Computed values

formula & case & method & remark & result \\
\hline
Si(001)-(2×1):Cl & reaction H2(g) + Cl* → H* + HCl(g) (exchange with a surface group; the two bonds swap partners) at a surface Si atom, surface cell area 2.36 nm² & r2SCAN+rVV10 & - & length of the new H-Si bond in the product 1.49 Å \\
otherwise clean Si(001)-2×1, with one Ge atom in the nearest like top site that isn't bonded to the site & reaction SiH2Cl* → SiHCl* + H* (decomposition of an adsorbed fragment; the group's H moves to a surface Si atom that is three or more bonds from its site, and its Si atom bonds to a surface Ge atom that is two bonds from its site) at the two atoms of one dimer (Si-SiH2Cl and Si-Cl), 2.36 nm² cell & r2SCAN+rVV10 & a bare dimer is flat rather than buckled in some state & length of the new H-Si bond in the product 1.49 Å; length of the new Si-Ge bond in the product 2.45 Å \\